Computed values

With PBEsol, we obtain for LaAg8Ga4 (space group #140) an average volume per atom of 18.5 A^3/atom.
Calculations on delafossite CuRhO2 with r2SCAN yield a formation energy of -0.80 eV/atom.